Compound & Case & Functional & Remark & Result \\
\hline
bare α-Al2O3(1-102) & ordered monolayer of the phosphonic acid C6H7O3P (R-PO(OH)2 → RPO3H* + H*, R = phenyl, H* on a surface anion) & rev-vdW-DF2 & not checked against measurements; a small difference, which magnifies errors; at one density or more, protons moved, so the layer isn't quite the equation's product & differential reaction energy per molecule from 2.74 to 4.11 molecules/nm² (negative = favorable) -4.4 eV \\
bare monoclinic ZrO2(-111) & ordered monolayer of the carboxylic acid C7HF5O2 (R-COOH → RCOO* + H*, R = pentafluorophenyl, H* on a surface anion) & r²SCAN+rVV10 on rev-vdW-DF2 geometries & not checked against measurements; a small difference, which magnifies errors & differential reaction energy per molecule from 2.25 to 3.38 molecules/nm² (negative = favorable) -2.9 eV \\